Simulation summary

intermetallic Ca8NiAu2 (space group C2/m, monoclinic) by DFT (r2SCAN) => formation energy per atom -0.3 eV per atom
intermetallic CaMgAu (space group P-62m, hexagonal) by DFT (r2SCAN) => formation energy per atom -0.7 eV per atom